Relaxed structures from a DFT study of interstitial H near the interface of amorphous Al2O3 on β-Ga2O3(-201)

They can include metastable forms and reference structures, such as a clean host or a free molecule. Learned potentials proposed many of the starting structures, and made any amorphous part.

A periodic cell (Al48Ga60HO162, net moment 1 μB), relaxed in r2SCAN:
271
Lattice="10.5862 0 0 0.3246 10.5813 0 0 0 25.3893" pbc="T T T"
Al 0.472 9.942 0.028
Ga 5.978 8.684 0.123
Ga 3.685 6.66 0.217
Ga 9.878 2.273 0.322
Ga 7.84 0.148 0.423
Ga 1.696 4.235 0.446
O 3.384 4.858 0.824
O 5.454 6.944 0.786
O 7.613 9.079 1.035
O 0.984 2.673 1.084
O 0.396 5.51 1.062
O 4.77 9.954 1.105
O 9.601 0.475 1.176
O 3.883 1.91 1.245
O 6.202 4.019 1.173
O 8.392 6.133 1.157
O 6.658 1.435 1.269
O 2.617 7.694 1.284
O 10.496 8.494 1.309
O 1.858 10.431 1.316
O 8.811 3.387 1.403
Ga 6.463 5.883 2.021
Ga 4.346 3.763 2.091
Ga 2.082 1.603 2.228
Ga 1.045 7.188 2.243
Ga 8.699 8.023 2.18
Ga 3.22 9.277 2.169
Ga 5.075 0.793 2.424
Ga 7.277 2.898 2.489
Ga 9.389 4.946 2.468
Ga 10.848 10.115 2.627
O 4.945 5.311 3.133
O 2.768 3.212 3.164
O 7.13 7.359 3.154
O 3.324 0.384 3.301
O 5.511 2.524 3.341
O 9.903 6.716 3.255
O 7.676 4.639 3.359
O 2.079 6.032 3.425
O 4.296 8.188 3.418
O 1.497 8.834 3.407
O 0.638 1.077 3.49
O 9.267 9.446 3.454
O 6.464 10.254 3.511
O 8.335 1.764 3.6
O 10.528 3.93 3.566
Ga 3.79 6.497 3.958
Ga 5.997 8.533 4.016
Ga 10.019 2.266 4.149
Ga 1.665 4.359 4.07
Ga 7.803 0.099 4.157
Ga 9.763 6.887 5.128
Ga 3.202 0.525 5.157
Ga 5.387 2.651 5.199
Ga 7.57 4.773 5.208
Ga 1.39 8.959 5.248
O 4.904 0.961 5.72
O 9.276 5.212 5.727
O 0.86 7.282 5.739
O 7.086 3.086 5.752
O 3.077 9.435 5.751
O 4.233 3.846 5.94
O 1.503 4.492 5.935
O 6.419 5.967 5.943
O 3.675 6.609 5.865
O 8.618 8.06 5.946
O 5.873 8.712 5.899
O 7.697 0.262 5.997
O 2.072 1.721 5.964
O 9.882 2.395 5.997
O 10.803 10.172 5.98
Ga 4.863 5.386 6.943
Ga 4.11 8.355 6.94
Ga 0.514 1.139 6.986
Ga 8.118 2.031 7.013
Ga 2.69 3.257 6.976
Ga 10.301 4.148 6.985
Ga 1.91 6.237 6.955
Ga 7.064 7.493 6.958
Ga 9.244 9.592 6.986
Ga 6.266 10.486 6.974
O 9.329 0.782 8.003
O 6.559 1.448 8.006
O 0.93 2.906 7.994
O 8.743 3.576 8.013
O 3.118 5.027 7.985
O 0.362 5.663 8.004
O 5.289 7.128 7.974
O 2.539 7.782 7.956
O 7.471 9.233 7.989
O 4.728 9.893 7.98
O 1.554 0.069 8.215
O 3.736 2.195 8.206
O 5.904 4.325 8.208
O 8.097 6.428 8.212
O 10.283 8.527 8.217
Ga 3.252 0.509 8.76
Ga 5.417 2.65 8.788
Ga 7.588 4.766 8.802
Ga 9.79 6.852 8.791
Ga 1.395 8.965 8.77
Ga 5.183 7.26 9.841
Ga 9.208 0.918 9.86
Ga 0.8 3.052 9.852
Ga 2.992 5.159 9.854
Ga 7.36 9.37 9.852
O 0.319 1.364 10.405
O 2.503 3.476 10.401
O 4.684 5.593 10.431
O 6.874 7.691 10.42
O 9.051 9.814 10.413
O 5.873 0 10.602
O 3.133 0.645 10.62
O 8.049 2.121 10.625
O 10.225 4.248 10.623
O 4.016 8.449 10.608
O 1.267 9.098 10.629
O 5.306 2.78 10.651
O 7.482 4.901 10.669
O 1.837 6.348 10.653
O 9.678 6.997 10.656
Ga 1.365 0.287 11.623
Ga 6.493 1.535 11.64
Ga 4.653 9.991 11.618
Ga 3.544 2.418 11.657
Ga 8.678 3.664 11.652
Ga 5.71 4.537 11.704
Ga 0.27 5.773 11.678
Ga 7.901 6.638 11.706
Ga 2.467 7.88 11.654
Ga 10.096 8.743 11.66
O 1.998 1.815 12.636
O 10.718 10.293 12.626
O 4.745 1.179 12.707
O 6.942 3.304 12.73
O 4.14 3.963 12.663
O 6.335 6.074 12.703
O 8.539 8.182 12.662
O 2.888 9.618 12.66
O 7.53 0.456 12.831
O 9.724 2.59 12.829
O 1.309 4.688 12.846
O 9.129 5.422 12.767
O 0.697 7.543 12.777
O 5.693 8.921 12.826
O 3.473 6.854 12.941
Ga 9.23 0.91 13.344
Ga 0.834 3.009 13.386
Ga 7.377 9.361 13.409
Ga 2.978 5.159 13.45
Ga 5.17 7.28 13.459
Al 2.804 9.741 14.43
Al 4.679 1.218 14.511
Al 6.898 3.388 14.527
Al 9.151 5.501 14.591
Al 0.575 7.65 14.591
O 4.462 10.16 14.935
O 6.308 1.767 14.993
O 1.308 0.254 15.141
O 8.555 3.88 15.073
O 0.201 5.981 15.108
O 9.097 0.992 15.182
O 0.751 2.924 15.215
O 5.678 4.537 15.202
O 2.178 8.243 15.15
O 2.892 5.057 15.259
O 8.025 6.685 15.309
O 5.345 7.382 15.306
O 7.276 9.5 15.25
O 3.537 2.316 15.35
O 9.999 8.764 15.389
Al 6.444 6.079 15.912
Al 1.869 1.723 16.007
Al 7.318 0.68 16.108
Al 4.075 3.905 16.091
Al 9.656 2.739 16.208
Al 5.574 9.062 16.159
Al 10.512 10.363 16.168
Al 1.372 5.165 16.439
Al 8.473 8.303 16.419
Al 2.353 8.318 16.956
O 5.655 0.138 17.057
O 0.121 1.383 17.121
O 7.984 2.258 17.066
O 10.495 4.182 17.179
O 8.737 10.209 17.229
O 1.519 6.791 17.337
O 6.762 8.089 17.332
O 3.962 9.055 17.253
O 2.663 4.181 17.426
O 6.936 5.258 17.389
O 1.051 9.463 17.449
O 2.617 1.043 17.546
O 5.106 3.518 17.656
O 9.325 7.198 17.694
Al 4.104 0.146 17.913
Al 6.982 3.41 18.075
Al 1.088 0.433 18.286
Al 8.221 5.953 18.354
Al 3.825 4.12 18.718
Al 0.341 7.428 18.682
Al 7.81 0.551 18.811
Al 10.237 4.11 18.913
O 8.48 4.262 18.965
Al 6.641 8.281 19.107
O 6.632 1.925 19.17
O 10.726 5.751 19.549
O 2.115 7.906 19.622
O 4.378 0.442 19.666
O 4.192 5.563 19.661
O 7.499 6.815 19.716
O 4.937 8.344 19.707
O 7.557 9.645 19.7
O 9.159 0.699 19.887
O 0.481 2.877 19.858
O 10.308 8.585 19.92
O 1.181 0.169 19.955
O 3.506 2.943 19.999
Al 3.623 7.179 20.108
Al 5.215 2.053 20.278
Al 1.956 3.073 20.82
Al 4.423 9.711 20.798
Al 10.548 1.273 20.906
Al 1.24 9.098 20.854
Al 9.066 9.614 20.865
O 5.818 3.72 20.974
H 7.725 3.454 21.148
Al 5.04 5.311 21.346
Al 0.352 5.837 21.299
Al 8.009 6.514 21.392
O 1.685 4.666 21.666
O 4.104 6.869 21.797
O 2.927 9.427 21.771
O 9.279 5.287 21.851
O 8.648 8.054 21.928
O 10.613 10.235 21.919
O 5.401 1.481 21.983
O 1.605 1.821 21.952
O 0.926 7.34 22.002
O 6.426 6.243 22.07
O 5.562 9.319 22.082
O 9.551 2.197 22.259
O 8.154 10.571 22.312
Al 6.171 0.074 22.75
Al 5.603 3.134 22.792
Al 8.859 3.731 22.845
O 4.297 4.412 22.766
Al 5.499 7.647 22.827
Al 9.276 0.64 23.217
Al 2.653 4.758 23.175
O 7.176 3.717 23.534
Al 3.11 9.408 23.561
Al 1.746 1.717 23.678
Al 0.985 7.371 23.738
Al 8.637 8.285 23.682
O 6.928 7.957 23.997
O 3.061 0.527 24.108
O 2.067 3.405 24.154
O 2.202 6.133 24.215
O 9.873 7.034 24.241
O 4.279 8.158 24.188
O 1.534 8.95 24.268
O 0.251 1.02 24.362
O 5.267 2.411 24.427
O 9.735 4.127 24.387
O 9.423 9.723 24.402
O 6.204 10.493 24.504
O 8.259 1.662 24.676
Al 4.491 0.96 25.156
Al 6.822 2.877 25.166
Al 9.577 5.637 25.281

A periodic cell (Al48Ga60HO162, net moment 1 μB), relaxed in r2SCAN:
271
Lattice="10.5862 0 0 0.3246 10.5813 0 0 0 25.3893" pbc="T T T"
Al 0.482 9.953 0.029
Ga 5.991 8.708 0.136
Ga 3.706 6.671 0.235
Ga 7.854 0.171 0.416
Ga 9.903 2.265 0.36
Ga 1.72 4.252 0.44
O 3.415 4.864 0.788
O 5.478 6.959 0.76
O 0.444 5.544 1.048
O 7.636 9.097 1.011
O 1.016 2.68 1.053
O 8.416 6.154 1.149
O 4.788 9.98 1.082
O 9.614 0.49 1.164
O 6.679 1.463 1.243
O 3.902 1.926 1.238
O 6.221 4.043 1.161
O 2.624 7.72 1.258
O 10.509 8.517 1.291
O 1.869 10.448 1.297
O 8.805 3.407 1.367
Ga 6.471 5.902 2.025
Ga 4.359 3.78 2.093
Ga 2.098 1.619 2.232
Ga 1.061 7.204 2.242
Ga 8.711 8.043 2.186
Ga 3.227 9.292 2.172
Ga 5.081 0.811 2.436
Ga 7.288 2.916 2.501
Ga 9.389 4.967 2.48
Ga 10.864 10.127 2.63
O 2.774 3.234 3.141
O 4.952 5.331 3.114
O 7.138 7.38 3.135
O 9.916 6.733 3.247
O 3.333 0.394 3.292
O 5.523 2.538 3.332
O 7.683 4.653 3.355
O 2.097 6.044 3.409
O 4.311 8.198 3.396
O 1.513 8.847 3.396
O 9.278 9.465 3.44
O 0.648 1.096 3.471
O 10.542 3.935 3.537
O 6.481 10.263 3.49
O 8.355 1.772 3.581
Ga 3.803 6.511 3.969
Ga 6.005 8.546 4.022
Ga 1.675 4.377 4.071
Ga 7.814 0.113 4.162
Ga 10.032 2.279 4.159
Ga 9.769 6.894 5.13
Ga 3.208 0.53 5.16
Ga 5.393 2.657 5.203
Ga 7.576 4.779 5.216
Ga 1.397 8.963 5.247
O 4.914 0.962 5.71
O 7.096 3.086 5.744
O 9.287 5.212 5.718
O 0.869 7.284 5.733
O 3.085 9.437 5.745
O 4.233 3.853 5.934
O 1.504 4.497 5.933
O 6.419 5.974 5.937
O 3.679 6.617 5.869
O 8.618 8.068 5.94
O 5.875 8.721 5.9
O 7.701 0.27 5.998
O 2.072 1.726 5.958
O 9.886 2.4 6
O 10.805 10.178 5.971
Ga 4.865 5.39 6.942
Ga 4.112 8.359 6.948
Ga 0.518 1.141 6.985
Ga 8.119 2.034 7.019
Ga 2.692 3.26 6.972
Ga 10.304 4.152 6.992
Ga 1.912 6.241 6.96
Ga 7.067 7.497 6.957
Ga 9.248 9.595 6.984
Ga 6.268 10.489 6.979
O 9.332 0.78 8.005
O 6.561 1.449 8.013
O 0.933 2.905 7.996
O 8.746 3.578 8.02
O 3.119 5.026 7.987
O 0.365 5.665 8.011
O 5.293 7.128 7.977
O 2.542 7.784 7.964
O 7.473 9.234 7.991
O 4.729 9.896 7.988
O 1.55 0.072 8.223
O 3.732 2.199 8.211
O 5.902 4.329 8.213
O 8.094 6.432 8.217
O 10.279 8.531 8.224
Ga 3.251 0.513 8.763
Ga 5.415 2.652 8.79
Ga 7.588 4.767 8.804
Ga 9.79 6.853 8.793
Ga 1.394 8.965 8.773
Ga 5.181 7.25 9.839
Ga 7.357 9.359 9.849
Ga 9.206 0.907 9.857
Ga 0.799 3.042 9.851
Ga 2.988 5.149 9.851
O 0.311 1.36 10.427
O 2.496 3.47 10.423
O 4.676 5.588 10.449
O 6.866 7.685 10.441
O 9.042 9.809 10.433
O 3.127 0.641 10.632
O 8.05 2.106 10.642
O 10.224 4.234 10.638
O 4.013 8.435 10.62
O 1.261 9.09 10.639
O 6.195 10.566 10.618
O 5.3 2.773 10.661
O 7.478 4.891 10.679
O 1.834 6.333 10.667
O 9.67 6.985 10.667
Ga 1.36 0.275 11.627
Ga 6.487 1.523 11.635
Ga 4.646 9.979 11.614
Ga 3.537 2.407 11.664
Ga 8.675 3.652 11.65
Ga 5.703 4.524 11.704
Ga 0.267 5.759 11.677
Ga 7.898 6.622 11.709
Ga 2.463 7.867 11.65
Ga 10.092 8.729 11.661
O 10.716 10.275 12.647
O 4.738 1.167 12.719
O 1.997 1.797 12.664
O 6.933 3.288 12.737
O 4.139 3.947 12.689
O 6.336 6.053 12.725
O 8.539 8.162 12.68
O 2.881 9.604 12.668
O 9.12 5.4 12.785
O 0.687 7.523 12.781
O 5.673 8.915 12.848
O 7.513 0.453 12.857
O 9.71 2.589 12.859
O 1.295 4.681 12.87
O 3.458 6.847 12.96
Ga 9.222 0.898 13.334
Ga 0.828 2.998 13.39
Ga 7.368 9.345 13.391
Ga 2.969 5.148 13.451
Ga 5.163 7.263 13.45
Al 2.79 9.72 14.427
Al 4.666 1.202 14.51
Al 6.879 3.367 14.517
Al 9.137 5.469 14.597
Al 0.558 7.623 14.58
O 6.292 1.754 15.023
O 4.443 10.149 14.961
O 8.526 3.851 15.112
O 0.183 5.96 15.128
O 2.159 8.221 15.149
O 1.292 0.227 15.156
O 9.083 0.981 15.186
O 0.742 2.916 15.234
O 5.667 4.515 15.216
O 7.261 9.478 15.246
O 2.873 5.04 15.272
O 8.02 6.661 15.323
O 5.336 7.358 15.31
O 3.525 2.297 15.364
O 9.99 8.738 15.388
Al 6.437 6.057 15.906
Al 1.856 1.701 16.003
Al 7.314 0.63 16.08
Al 4.055 3.892 16.076
Al 5.569 9.03 16.146
Al 9.65 2.705 16.208
Al 10.501 10.337 16.156
Al 1.345 5.144 16.441
Al 8.466 8.278 16.407
Al 2.335 8.286 16.942
O 5.651 0.101 17.079
O 0.106 1.356 17.124
O 7.98 2.185 17.13
O 10.446 4.164 17.2
O 8.738 10.174 17.212
O 6.757 8.063 17.332
O 3.945 9.011 17.252
O 6.947 5.229 17.39
O 1.506 6.766 17.353
O 2.601 1.016 17.546
O 2.638 4.168 17.45
O 1.033 9.426 17.458
O 5.091 3.513 17.649
O 9.31 7.189 17.703
Al 4.074 0.095 17.878
Al 6.955 3.401 18.023
Al 1.069 0.403 18.279
Al 8.211 5.948 18.369
Al 3.825 4.129 18.709
Al 0.321 7.444 18.673
Al 7.822 0.594 18.755
Al 10.205 4.104 18.932
O 8.428 4.243 19.039
Al 6.649 8.304 19.095
O 6.598 1.959 19.195
O 4.332 0.401 19.646
O 10.682 5.756 19.552
O 2.102 7.907 19.627
O 4.212 5.563 19.669
O 7.488 6.825 19.728
O 4.936 8.333 19.698
O 7.553 9.685 19.675
O 9.16 0.739 19.853
O 0.504 2.891 19.852
O 10.294 8.607 19.914
O 1.181 0.175 19.952
O 3.575 2.964 20.035
Al 3.608 7.183 20.087
Al 5.141 1.938 20.214
H 6.918 3.834 20.63
Al 1.974 3.084 20.819
Al 4.393 9.676 20.791
Al 9.057 9.664 20.848
Al 10.551 1.296 20.889
O 5.994 3.84 20.927
Al 1.222 9.108 20.859
Al 5.056 5.412 21.343
Al 0.341 5.84 21.295
Al 8.022 6.569 21.406
O 1.7 4.686 21.642
O 9.242 5.271 21.833
O 4.106 6.908 21.788
O 2.913 9.433 21.774
O 5.42 1.562 21.942
O 1.61 1.838 21.946
O 8.654 8.102 21.933
O 10.601 10.276 21.901
O 0.907 7.348 21.989
O 6.435 6.294 22.085
O 5.568 9.367 22.055
O 9.522 2.254 22.214
O 7.827 0.054 22.278
O 4.317 4.37 22.628
Al 6.177 0.119 22.733
Al 5.625 3.139 22.843
Al 5.512 7.711 22.845
Al 8.933 3.764 22.92
Al 2.685 4.773 23.148
Al 9.275 0.685 23.211
O 7.215 3.722 23.475
Al 3.114 9.438 23.569
Al 1.763 1.74 23.679
Al 1.008 7.385 23.728
Al 8.653 8.313 23.696
O 6.94 8.003 23.988
O 3.085 0.558 24.091
O 2.114 3.427 24.13
O 2.248 6.158 24.167
O 9.891 7.06 24.227
O 4.296 8.205 24.171
O 1.536 8.973 24.248
O 0.258 1.048 24.338
O 5.298 2.442 24.438
O 9.799 4.185 24.398
O 9.428 9.761 24.382
O 6.22 10.535 24.476
O 8.289 1.697 24.655
Al 4.512 0.972 25.17
Al 6.866 2.891 25.199
Al 9.62 5.684 25.303

A periodic cell (Al48Ga60HO162, charge -2, net moment 1 μB), relaxed in r2SCAN:
271
Lattice="10.5862 0 0 0.3246 10.5813 0 0 0 25.3893" pbc="T T T"
Al 0.471 9.935 0.032
Ga 5.97 8.671 0.113
Ga 9.853 2.323 0.226
Ga 3.677 6.639 0.204
Ga 7.852 0.137 0.442
Ga 1.68 4.213 0.442
O 3.366 4.841 0.82
O 5.441 6.929 0.781
O 0.365 5.477 1.033
O 7.604 9.066 1.031
O 0.955 2.657 1.073
O 8.375 6.102 1.125
O 4.758 9.931 1.102
O 9.6 0.464 1.173
O 3.864 1.887 1.238
O 6.172 3.994 1.179
O 6.64 1.413 1.269
O 2.608 7.672 1.277
O 10.487 8.478 1.304
O 1.853 10.412 1.317
O 8.788 3.362 1.395
Ga 6.451 5.859 2.006
Ga 4.331 3.744 2.084
Ga 2.058 1.586 2.211
Ga 1.029 7.171 2.227
Ga 8.69 7.998 2.163
Ga 3.208 9.257 2.166
Ga 5.058 0.773 2.418
Ga 9.377 4.924 2.436
Ga 7.261 2.877 2.482
Ga 10.83 10.105 2.622
O 4.93 5.293 3.128
O 7.12 7.338 3.14
O 2.748 3.194 3.151
O 9.887 6.695 3.236
O 3.311 0.366 3.296
O 5.494 2.502 3.339
O 7.664 4.621 3.347
O 2.059 6.016 3.415
O 4.281 8.171 3.417
O 1.482 8.817 3.399
O 9.252 9.424 3.45
O 0.627 1.06 3.491
O 6.447 10.234 3.509
O 8.316 1.745 3.601
O 10.508 3.919 3.559
Ga 3.774 6.477 3.953
Ga 5.986 8.508 4.01
Ga 10.002 2.251 4.138
Ga 1.648 4.342 4.064
Ga 7.788 0.077 4.155
Ga 3.187 0.514 5.149
Ga 9.746 6.875 5.111
Ga 5.372 2.637 5.194
Ga 7.555 4.762 5.194
Ga 1.374 8.946 5.238
O 4.887 0.949 5.725
O 9.258 5.204 5.727
O 0.84 7.27 5.737
O 7.069 3.077 5.753
O 3.058 9.426 5.754
O 4.218 3.834 5.939
O 1.486 4.48 5.932
O 6.404 5.955 5.94
O 3.656 6.597 5.864
O 8.603 8.048 5.943
O 5.857 8.699 5.898
O 7.682 0.25 5.997
O 2.058 1.709 5.965
O 9.866 2.384 5.992
O 10.788 10.159 5.979
Ga 4.849 5.374 6.939
Ga 4.095 8.343 6.938
Ga 0.5 1.128 6.981
Ga 8.104 2.021 7.01
Ga 2.675 3.246 6.973
Ga 10.285 4.138 6.981
Ga 1.895 6.227 6.952
Ga 7.05 7.48 6.954
Ga 9.23 9.58 6.983
Ga 6.251 10.473 6.973
O 9.315 0.771 8.005
O 6.547 1.434 8.012
O 0.915 2.895 7.994
O 8.732 3.563 8.02
O 3.103 5.016 7.986
O 0.349 5.651 8.011
O 5.276 7.116 7.976
O 2.526 7.769 7.963
O 7.458 9.222 7.992
O 4.715 9.878 7.989
O 1.536 0.063 8.225
O 3.718 2.188 8.215
O 5.887 4.318 8.216
O 8.079 6.421 8.222
O 10.265 8.521 8.226
Ga 3.238 0.499 8.762
Ga 5.404 2.639 8.791
Ga 7.575 4.755 8.805
Ga 9.777 6.842 8.794
Ga 1.381 8.955 8.774
Ga 0.784 3.049 9.849
Ga 5.168 7.256 9.839
Ga 9.192 0.914 9.857
Ga 2.976 5.156 9.852
Ga 7.345 9.366 9.851
O 0.301 1.364 10.419
O 2.485 3.475 10.415
O 4.666 5.592 10.445
O 6.857 7.69 10.435
O 9.034 9.813 10.428
O 3.119 0.641 10.63
O 8.036 2.116 10.638
O 10.211 4.244 10.636
O 4.004 8.443 10.623
O 1.252 9.095 10.64
O 6.185 10.576 10.615
O 5.292 2.776 10.661
O 7.466 4.897 10.679
O 1.824 6.343 10.669
O 9.663 6.995 10.668
Ga 1.351 0.283 11.628
Ga 6.479 1.531 11.646
Ga 4.64 9.988 11.623
Ga 3.53 2.414 11.66
Ga 8.664 3.66 11.657
Ga 5.697 4.534 11.71
Ga 0.255 5.769 11.684
Ga 7.887 6.637 11.712
Ga 2.452 7.878 11.662
Ga 10.082 8.74 11.668
O 1.987 1.81 12.648
O 10.706 10.289 12.641
O 4.732 1.177 12.719
O 6.931 3.303 12.743
O 4.128 3.957 12.674
O 6.322 6.071 12.719
O 8.527 8.178 12.678
O 2.874 9.615 12.672
O 7.515 0.456 12.846
O 9.707 2.59 12.844
O 9.116 5.422 12.779
O 0.683 7.543 12.793
O 5.679 8.922 12.841
O 1.292 4.686 12.859
O 3.457 6.856 12.956
Ga 9.217 0.907 13.353
Ga 0.821 3.005 13.391
Ga 7.365 9.359 13.42
Ga 2.965 5.155 13.451
Ga 5.156 7.28 13.466
Al 2.79 9.743 14.439
Al 4.667 1.218 14.52
Al 6.889 3.387 14.538
Al 9.138 5.506 14.597
Al 0.563 7.651 14.605
O 4.448 10.16 14.943
O 6.295 1.768 15.003
O 1.295 0.257 15.148
O 8.545 3.888 15.085
O 0.187 5.983 15.118
O 9.085 0.991 15.191
O 0.739 2.921 15.22
O 5.665 4.537 15.204
O 2.165 8.248 15.165
O 2.882 5.057 15.26
O 8.008 6.686 15.317
O 5.331 7.387 15.318
O 7.265 9.502 15.263
O 3.525 2.315 15.359
O 9.986 8.767 15.401
Al 6.425 6.078 15.912
Al 1.856 1.723 16.017
Al 7.304 0.689 16.128
Al 4.064 3.905 16.101
Al 9.647 2.748 16.223
Al 5.564 9.066 16.173
Al 10.499 10.367 16.179
Al 1.369 5.161 16.447
Al 8.459 8.311 16.431
Al 2.341 8.324 16.976
O 5.636 0.144 17.057
O 0.108 1.386 17.129
O 7.969 2.269 17.061
O 10.51 4.173 17.189
O 8.724 10.216 17.243
O 1.508 6.792 17.331
O 6.758 8.103 17.346
O 3.951 9.057 17.26
O 2.666 4.185 17.421
O 6.888 5.281 17.401
O 1.037 9.473 17.451
O 2.601 1.038 17.55
O 5.099 3.511 17.657
O 9.318 7.193 17.688
Al 4.091 0.149 17.926
Al 6.974 3.409 18.097
Al 1.07 0.438 18.302
Al 8.199 5.958 18.341
Al 3.82 4.114 18.726
Al 0.333 7.41 18.684
Al 7.804 0.547 18.848
Al 10.23 4.109 18.929
O 8.483 4.274 18.902
Al 6.645 8.27 19.127
O 6.622 1.917 19.171
O 10.76 5.74 19.544
O 4.162 5.572 19.646
O 2.119 7.911 19.597
O 4.375 0.436 19.67
O 7.513 6.811 19.721
O 4.937 8.347 19.701
O 7.554 9.638 19.712
O 9.17 0.672 19.897
O 0.462 2.864 19.867
O 3.45 2.903 19.943
O 10.305 8.556 19.92
O 1.177 0.151 19.963
Al 3.621 7.186 20.099
Al 5.199 2.062 20.288
Al 1.944 3.063 20.815
Al 4.434 9.71 20.807
Al 10.549 1.248 20.937
Al 1.239 9.075 20.867
Al 9.068 9.587 20.882
O 5.662 3.712 20.952
H 7.965 3.586 21.281
Al 0.401 5.862 21.298
Al 5.015 5.312 21.355
Al 8.038 6.468 21.4
O 1.721 4.665 21.656
O 4.104 6.88 21.783
O 2.938 9.421 21.767
O 1.658 1.795 21.941
O 9.393 5.403 21.918
O 8.627 8.05 21.927
O 10.624 10.177 21.922
O 5.412 1.47 21.981
O 6.427 6.235 22.048
O 0.984 7.371 21.995
O 5.581 9.307 22.076
O 9.657 2.113 22.32
O 8.162 10.556 22.315
Al 8.761 3.668 22.663
Al 6.18 0.07 22.753
Al 5.615 3.147 22.783
O 4.319 4.459 22.837
Al 5.512 7.633 22.817
Al 9.289 0.6 23.229
Al 2.656 4.737 23.187
O 7.14 3.725 23.605
Al 3.106 9.386 23.558
Al 1.738 1.696 23.668
Al 0.977 7.36 23.739
Al 8.636 8.258 23.681
O 6.928 7.93 24
O 3.048 0.501 24.106
O 2.058 3.382 24.15
O 2.186 6.117 24.212
O 9.872 7.011 24.242
O 4.279 8.139 24.175
O 1.537 8.931 24.277
O 0.266 0.978 24.378
O 5.239 2.379 24.415
O 9.697 4.045 24.352
O 9.43 9.689 24.402
O 6.181 10.463 24.497
O 8.235 1.616 24.668
Al 4.477 0.937 25.147
Al 6.791 2.859 25.161
Al 9.546 5.572 25.228
